## α-cristobalite SiO2(101) with 4.9 single Si-OH groups per nm², reaction O-WCl4* + H2O + H2O → O-WCl3(OH)* + HCl + H2O (co-reactant's ligand exchange; following O-H* + WCl5 → O-WCl4* + HCl; the grafted W is bonded to one O and one OH of the surface), A = 1.63 nm² per surface cell
HSE06-D3(BJ)//r2SCAN+rVV10 results
remark: not checked against measurements
E_coads of both molecules before reaction, negative = bound: -2.10 eV
reaction energy from separated reactants to separated products: 0.07 eV
energy of the separated products relative to the separated reactants, at the best site found: -0.07 eV
E_rxn with the gaseous product still adsorbed, relative to the separated reactants: -0.74 eV
ΔE_des for release of both gas-phase products: 0.81 eV

## (10-10) face of beta-Si3N4 carrying 4.5 NH2 and 4.5 NH groups per square nanometer, etch step (*N)3Si(NH2) + HF(g) + HF(g) → (*N)3SiF + HF(g) + NH3(g) (HF replacing NH2, with a second HF as the proton's relay), simulation cell of 1.32 nm²
HSE06-D3(BJ)//r2SCAN+rVV10 with a ωB97M-V cluster correction results
remark: not checked against measurements; a proton is already shared or passed in the adsorbed state
total adsorption energy of the two co-adsorbed reactants (negative for exothermic adsorption): -1.74 eV

## Ge(111) with a single hydrogen atom chemisorbed on each first-layer germanium atom, etch step (*Ge)GeH2(OH) + HF(g) + H2O(g) → *GeH + GeH2F(OH)(g) + H2O(g) (HF breaking the last Ge-Ge back bond, with H2O as the proton's relay), simulation cell of 1.25 nm²
RPBE//r2SCAN+rVV10 results
remark: not checked against measurements
total adsorption energy of the two co-adsorbed reactants (negative for exothermic adsorption): -0.49 eV
reaction energy from separated reactants to separated products: -0.33 eV
energy of reaction from infinitely separated reactants to surface-bound products prior to desorption: -0.16 eV
ΔE_des for removal of both gas-phase products: -0.17 eV

## hydroxylated α-Al2O3(0001) with 5.1 μ1-OH and 5.1 μ-OH per nm², etch step *Al + *OH + HCl(g) + H2O(g) → *Al-Cl + H2O(g) + H2O(g) (HCl turning OH into H2O, with H2O as the proton's relay), simulation cell of 1.37 nm²
HSE06-D3(BJ)//r2SCAN+rVV10 results
remark: not checked against measurements
total adsorption energy of the two co-adsorbed reactants (negative for exothermic adsorption): -1.25 eV
reaction energy from separated reactants to separated products: -0.33 eV
ΔEr for the most favorable site identified (isolated reactants → isolated products): -0.42 eV
energy of reaction from infinitely separated reactants to surface-bound products prior to desorption: -1.97 eV
ΔE_des for removal of both gas-phase products: 1.64 eV

## GaN(0001) with every outermost Ga singly capped (NH2:NH3 = 3:1), etch step *Ga + *NH2 + HF(g) + H2O(g) → *Ga-F + H2O(g) + NH3(g) (HF turning NH2 into NH3, with H2O as the proton's relay), surface area of 1.05 nm² per cell
r2SCAN+rVV10 results
remark: not checked against measurements; the polar slab has an unscreened field
total adsorption energy of both molecules before reaction, negative if bound: -1.06 eV
reaction energy from the separated reactants to the separated products: -1.29 eV
energy change from the separated reactants to the products as adsorbed, desorption not included: -0.34 eV

## zinc-blende ZnS(110) with one H2S per top-layer Zn, one third dissociated into SH and H, etch step *Zn + *SH + HCl(g) + H2O(g) → *Zn-Cl + H2O(g) + H2S(g) (HCl turning SH into H2S, with H2O as the proton's relay), surface area of 1.22 nm² per cell
ωB97M-V//r2SCAN+rVV10 results
remark: not checked against measurements; the reference surface relaxed to a lower form
total adsorption energy of both molecules before reaction, negative if bound: -0.66 eV
reaction energy from the separated reactants to the separated products: -0.42 eV
E_rxn at the best site found, isolated reactants to isolated products: -0.43 eV
energy change from the separated reactants to the products as adsorbed, desorption not included: -0.29 eV

## slab of Si(100)-(2×1) with one NH2 and one H bonded to every dimer, NH2 lining one side of the row and H the other, etch step (*Si)2(*SiH)Si(NH2) + HF(g) + H2O(g) → (*Si)(*SiH)SiF(NH2) + *SiH + H2O(g) (HF breaking the Si-Si back bond, with H2O as the proton's relay), simulation cell of 1.18 nm²
r2SCAN+rVV10 results
remark: not checked against measurements
total adsorption energy of the two co-adsorbed reactants (negative for exothermic adsorption): -1.44 eV